Computed values

r2SCAN gives SnTi2O6 (space group P321, no. 150) a bulk modulus of 219 GPa.
r2SCAN+rVV10 gives ordered CsGa0.4Al0.6Te2 (space group I4/mcm, no. 140) a bulk modulus of 21 GPa.
r2SCAN gives Co20CsAs6 (space group Cmmm, no. 65) a bulk modulus of 113 GPa.
r2SCAN gives IrAl2O6 (space group P4_2/mnm, no. 136) a bulk modulus of 244 GPa.